Computed values

Calculations on the cubic NbRhCoGa(110) surface [F-43m, cubic] (8.6 Å thick film) with PBEsol yield an E_surf of 1.91 J m⁻². Calculations on the (100) surface of BaPd2InGe [P4/nmm] (4.5 Å film) with PBEsol yield an E_surf of 0.80 J m⁻². Calculations on the tetragonal SnHg₃Se₄(100) surface [I-42m, tetragonal] (9.4 Å thick film) with r2SCAN+D3(BJ)-ATM+SOC (remark: doubtful: it includes the strain energy of another functional's geometry) yield an E_surf of 0.37 J m⁻². With r2SCAN, we obtain for the monoclinic Sr₂SiO₄(100) surface [P2₁/m, monoclinic] (10.4 Å thick film) an E_surf of 0.74 J m⁻². With r2SCAN+rVV10, we obtain for the monoclinic Pb₂SeTe(010) surface [C2/m, monoclinic] (17.8 Å thick film) (remark: doubtful: it includes the strain energy of another functional's geometry) an E_surf of 0.45 J m⁻². Calculations on the trigonal MgCdSSe(11-20) surface [P3m1, trigonal] (8.3 Å thick film) with PET-MAD-S 1.6+D3(BJ) (machine-learned potential) yield an E_surf of 0.57 J m⁻². With PBEsol, we obtain for the cubic Ta₃Ga₂N(001) surface [P4₁32, cubic] (7.0 Å thick film) an E_surf of 2.46 J m⁻². With SG4, we obtain for the (110) surface of YbAu2 [I4/mmm] (10.3 Å film) (remark: doubtful: it includes the strain energy of another functional's geometry) an E_surf of 0.77 J m⁻². With WC, we obtain for the monoclinic Sc₅SnTe₅(100) surface [C2/m, monoclinic] (12.2 Å thick film) (remark: doubtful: it includes the strain energy of another functional's geometry) an E_surf of 1.12 J m⁻². Calculations on the tetragonal Nb₄CrN₅(001) surface [I4/m, tetragonal] (8.6 Å thick film) with optPBE-vdW (remark: doubtful: it includes the strain energy of another functional's geometry) yield an E_surf of 1.39 J m⁻². With SevenNet-0 (machine-learned potential), we obtain for the orthorhombic K₂TiF₅(100) surface [Immm, orthorhombic] (4.0 Å thick film) an E_surf of 0.30 J m⁻². With PBEsol, we obtain for the monoclinic LiAuS₂(100) surface [C2/m, monoclinic] (13.4 Å thick film) an E_surf of 0.24 J m⁻².